Calculated properties

cyclo[CCH(O)CH2CH2CHCHCH2CH2]* + O* → cyclo[CCH(O)CH2CH2CCHCH2CH2]* + OH* on Ir(111) / harmonic transition-state theory on RPBE//rev-vdW-DF2 / lg(kf/s⁻¹) at 200 °C, site-normalised, unit coverages: -0.6 / lg(kf/s⁻¹) at 300 °C, site-normalised, unit coverages: 1.9 / lg(kf/s⁻¹) at 400 °C, site-normalised, unit coverages: 3.6 / 300 °C reverse rate constant per site at unit coverages, log10(k/s⁻¹): -1.0
gas-phase ion-pair dissociation e⁻ + CH4 → CH3⁺ + H⁻ + e⁻ / B2GP-PLYP-D3(BJ)//ωB97X-D3(BJ) (remark: not checked against measurements) / 0 K thermochemical threshold energy: 13.63 eV